Calculated properties

compound  case  functional  remark  As 3d core-level shift (CLS) referenced to the ideal bulk crystal [eV]
zinc-blende gallium arsenide  beryllium substituting for gallium paired with a missing arsenic atom, charge +2, atom: As with 1 Be at 2.21 Å and 3 Ga at 2.45 to 2.47 Å, 2.2 Å from the defect  HSE06 ΔSCF on r2SCAN geometries  such values missed their lab check; one k-point can split like atoms by about 0.3 eV  0.26